Computed values

r2SCAN+rVV10//rev-vdW-DF2 predicts that CHOH on η2-CuAl(001), Al/Cu termination, axes chosen so that b < c < a (remark: the same calculation in rev-vdW-DF2 missed its lab check) has an E$_{f}$ [CH$_{4}$(g)/H$_{2}$O(g)/H$_{2}$(g) reference] of 1.65 eV.
r2SCAN+rVV10//rev-vdW-DF2 predicts that NH adsorbate on RuSi(110) in the CsCl structure, terminated by both Ru and Si, carrying 14.4 preadsorbed Si per nm² (surface cell area 0.97 nm²) (remark: the same calculation in rev-vdW-DF2 missed its lab check on clean surfaces) has a ΔE$_{f}$ [NH$_{3}$(g)/H$_{2}$(g) reference] of -0.74 eV and a shift in adsorption energy vs. the clean surface (positive if weaker) of -0.63 eV.
r2SCAN predicts that near-interface O interstitial in SiO$_{2}$/Si(111) (depth 0.7 Å into Si measured from interface 1, 2 Si neighbours bonded at charge 0, 2 Si at charge -2, Fermi energy at the Si VBM, O$_{2}$-molecule reference) (remark: one site in one model; not checked against measurements) has an E^f (q = 0) of -3.62 eV.
RPBE//rev-vdW-DF2 gives [Al(CH$_{3}$CH(CH$_{2}$)CH$_{3}$)3Cl] adsorbed on the RuAl(110) slab with both Al and Ru in its terminating layer (remark: the same calculation in rev-vdW-DF2 missed its lab check) a formation energy relative to Al(s), CH$_{4}$(g), HCl(g) and H$_{2}$(g) of 9.09 eV.